DFT results

| crystal | case | functional | remark | result |
|---|---|---|---|---|
| isolated neutral C–Re atom pair | lowest electronic state found, relative to the separate atoms | scalar-relativistic ωB97M-V | not checked against measurements; lacks spin-orbit coupling, which matters here | interaction energy at a separation of 0.8 Å 124.5 eV; interaction energy at a separation of 0.9 Å 70.67 eV; interaction energy at a separation of 1 Å 38.86 eV; interaction energy at a separation of 1.1 Å 19.86 eV; interaction energy at a separation of 1.2 Å 8.515 eV; interaction energy at a separation of 1.3 Å 1.780 eV |
| isolated neutral He–Ge atom pair | lowest electronic state found, relative to the separate atoms | scalar-relativistic ωB97M-V | not checked against measurements | interaction energy at a separation of 1.3 Å 3.485 eV; interaction energy at a separation of 1.4 Å 2.342 eV; interaction energy at a separation of 1.5 Å 1.594 eV; interaction energy at a separation of 1.6 Å 1.092 eV; interaction energy at a separation of 1.8 Å 0.511 eV; interaction energy at a separation of 2 Å 0.228 eV |
| isolated neutral Zr–Tl atom pair | lowest electronic state found, relative to the separate atoms | scalar-relativistic MP2 | not checked against measurements; lacks spin-orbit coupling, which matters here | interaction energy at a separation of 1.8 Å 11.57 eV; interaction energy at a separation of 2 Å 4.943 eV; interaction energy at a separation of 2.4 Å -0.309 eV |
| isolated neutral S–Cr atom pair | lowest electronic state found, relative to the separate atoms | scalar-relativistic PBE0 | not checked against measurements | interaction energy at a separation of 1.8 Å -2.021 eV; interaction energy at a separation of 2 Å -2.984 eV |
| an isolated pair of neutral Rb and Cs atoms | lowest electronic state found, relative to the separate atoms | scalar-relativistic LDA | not checked against measurements | interaction energy at a separation of 0.35 Å 7964.5 eV; interaction energy at a separation of 0.4 Å 5458.2 eV; interaction energy at a separation of 0.45 Å 3885.7 eV; interaction energy at a separation of 0.5 Å 2875.8 eV; interaction energy at a separation of 0.6 Å 1679.1 eV; interaction energy at a separation of 0.7 Å 1000.2 eV |
| an isolated pair of neutral H and Mo atoms | lowest electronic state found, relative to the separate atoms | scalar-relativistic r²SCAN | not checked against measurements | interaction energy at a separation of 0.25 Å 557.5 eV; interaction energy at a separation of 0.3 Å 386.7 eV; interaction energy at a separation of 0.35 Å 278.3 eV; interaction energy at a separation of 0.4 Å 203.7 eV; interaction energy at a separation of 0.45 Å 150.4 eV; interaction energy at a separation of 0.5 Å 111.9 eV |
| isolated neutral Li–Cd atom pair | lowest electronic state found, relative to the separate atoms | scalar-relativistic MP2 | not checked against measurements | interaction energy at a separation of 1.4 Å 7.700 eV; interaction energy at a separation of 1.5 Å 5.644 eV; interaction energy at a separation of 1.6 Å 4.175 eV; interaction energy at a separation of 1.8 Å 2.331 eV; interaction energy at a separation of 2 Å 1.218 eV; interaction energy at a separation of 2.2 Å 0.601 eV |
| isolated neutral Ar–K atom pair | lowest electronic state found, relative to the separate atoms | scalar-relativistic Hartree-Fock | not checked against measurements | interaction energy at a separation of 1 Å 100.4 eV; interaction energy at a separation of 1.1 Å 71.75 eV; interaction energy at a separation of 1.2 Å 53.22 eV; interaction energy at a separation of 1.3 Å 40.61 eV; interaction energy at a separation of 1.4 Å 30.59 eV; interaction energy at a separation of 1.5 Å 22.66 eV |